DFT results

[HISS] V_O near the a-La2O3/a-SiO2 interface, a-La2O3, 1.5 Å from interface 2, 4-La-bonded site, EF at a-La2O3 VBM, chemical potential from the O2 molecule (remark: one site in one model; a nearby site is lower; a lower state of another sort isn't counted; a lower structure may be missing; not checked against measurements): defect formation energy in charge state +2 = -1.66 eV
[r2SCAN] rhombohedral BaTiO3, substitutional Zr impurity at the Ba site (Zr(Ba)): distance between Zr and its nearest neighbor O in the +2 charge state = 2.06 Å, off-center displacement of Zr (charge state +2) = 0.81 Å
[r2SCAN+rVV10] (110) MgF2 surface, reaction Mg(OiPr)2* → Mg vacancy + Mg(OiPr)2(g) at a top Mg atom (originally bonded to 5 F), lateral cell area of 1.58 nm² (remark: not checked against measurements; a state may be metastable): energy to desorb the etch product = 5.97 eV
[harmonic transition-state theory on rev-vdW-DF2] CoH(PF3)* → CoH* + PF3* on Co/Si-terminated CoSi2(110) (remark: this method missed its lab check on barriers): lg(k_fwd/s⁻¹) at 200 °C = 8.7, lg(k_fwd/s⁻¹) at 300 °C = 9.4, lg(k_fwd/s⁻¹) at 400 °C = 9.9, log10 of the reverse reaction rate per site in s⁻¹ at unit coverages and 300 °C = 2.9
[LAK on r2SCAN geometries] low-density amorphous InGaZnO4 (4.75 g/cm³), O atom (neighbours In at 2.08 Å (which has 4 O), In at 2.09 Å (5 O), In at 2.13 Å (3 O); 2.43 Å from the defect) at an O vacancy (charge 0; the missing O was bonded to 2 In and 1 Ga; nearest metals In at 1.5 Å, Ga at 1.7 Å, Zn at 2.5 Å, In at 2.7 Å and Ga at 3.0 Å) (remark: such values missed their lab check; a learned potential made the glass; includes a lasting rearrangement of the glass): C_Q(¹⁷O) = 4.95 MHz, electric-field-gradient (EFG) asymmetry η = 0.40
[PBEsol] a 3-atom Nb cluster on bare RuO2(110), lowest form found, including any reaction with the surface (remark: it reacts with the surface, and a lower structure may well be missing; the slab's magnetism may be an artefact): shortest Nb-Nb distance in the cluster = 3.00 Å, distance to the nearest surface O atom = 1.90 Å, Bader net charge on the supported cluster (positive = electron-deficient) = 6.66 e, Hirshfeld-partitioned net spin moment on the supported cluster = 0.0 μB, adhesion energy relative to the free cluster frozen in its supported geometry (positive = bound) = 26.36 eV
[LC-ωPBE-D3(BJ)/SMD//B3LYP-D4 with no outer waters] aqueous conversion of [Ce(C7H3NO4)(H2O)6]⁺ (capped square antiprismatic, doublet, ligand bound by 2 carboxyl O and 1 ring N) to [Ce(C7H3NO4)(H2O)5]⁺ (dodecahedral, doublet, ligand bound by 2 carboxyl O and 1 ring N), balanced by liquid water; ligand, in any protonation state: dipicolinate (remark: not checked against measurements): ΔG° at 25 °C = -3.2 kJ mol⁻¹
[HSE06] wurtzite GaN, Mn–H complex (Mn(Ga)–H(i)), charge +1, spin 2, about Cs symmetry, nucleus: Ga with 4 N at 1.94 to 1.97 Å, 3.34 Å from the atom with the most spin, mean of 2 alike: nuclear quadrupole coupling constant (NQCC) of gallium-69 = 7.23 MHz, EFG asymmetry (Vxx − Vyy)/Vzz = 0.53, atomic spin population (Voronoi partitioning) = 0.009 electrons, s-orbital spin population in the atom's PAW sphere = 0.004 electrons, atomic p spin population ρp (PAW sphere) = 0.006 electrons
[harmonic transition-state theory on r2SCAN+rVV10//rev-vdW-DF2] cyclo[CH(O)CHCHCHCH]* → cyclo[CCHCH(O)CHCH]* + H* on Rh(100) (remark: the same calculation in rev-vdW-DF2 missed its lab check on barriers): lg(k_fwd/s⁻¹) at 200 °C = 5.4, lg(k_fwd/s⁻¹) at 300 °C = 6.8, lg(k_fwd/s⁻¹) at 400 °C = 7.8, log10 of the reverse reaction rate per site in s⁻¹ at unit coverages and 300 °C = 8.6
[optB88-vdW//rev-vdW-DF2] reaction HCl* → Cl* + H* on Ni-terminated δ-Ni2Si(100) (axes b < a < c) precovered with 2.9 PF3 per nm², simulation cell of 1.05 nm² in the surface plane (remark: the same calculation in rev-vdW-DF2 missed its lab check on clean surfaces' barriers): Ea from the adsorbed reactant = 0.12 eV, reverse activation energy relative to the separately adsorbed products = 1.11 eV
[HSE06] alpha-quartz SiO2, B–S complex (B(Si)–S(O)), charge +2, spin 1/2, about C1 symmetry, nucleus: O with 2 Si at 1.60 to 1.65 Å, 2.97 Å from the atom with the most spin: atomic p spin population ρp (PAW sphere) = 0.008 electrons
[rev-vdW-DF2] surface reaction SiH3CH3_ad → SiH2CH3_ad + H_ad on Si-terminated NbSi2(10-12) in the presence of 6.5 coadsorbed Br per nm², simulation cell of 1.53 nm² in the surface plane (remark: not checked against measurements; the surface itself rearranges; an adsorbed state may be short-lived): reaction energy with each species adsorbed separately = -0.14 eV